Calculated properties

model SiOCH: methylated a-SiO₂, 2.8 Si-CH₃ nm⁻², 1.4 OH nm⁻², reaction O-[C3H9Si]* + TiBr4 → O-TiBr3* + [C3H9Si]Br at a full inhibitor layer of (dimethylamino)trimethylsilane (bound by SiMe3(NMe2) + H* → SiC3H9* + C2H7N; 0.7 per nm²), 1.45 nm² cell, gas at 10 Pa | transition-state theory on HSE06-D3(BJ)//r2SCAN+rVV10 (remark: not checked against measurements; one patch of a glass that a learned potential made; the slab may have a lower form; with estimated vibrations) | log10[k(400 °C)/s⁻¹] for the adsorbed precursor state reacting -1.1